We ran ωB97X-D3(BJ) on the reaction of Pt(OH)F5 with H2O to form Pt(OH)2F4 and HF in the gas phase and found that its reacting Pt-F bond length in reactant 1 is 1.87 angstrom, its Mayer bond order in reactant 1 of the Pt–F bond involved in the reaction is 0.81, its first reactant's Hirshfeld charge on platinum is 0.97 e, its length of the reacting H–O bond in the second reactant is 0.96 angstrom and its H-O Mayer BO (reacting bond, reactant 2) is 1.00.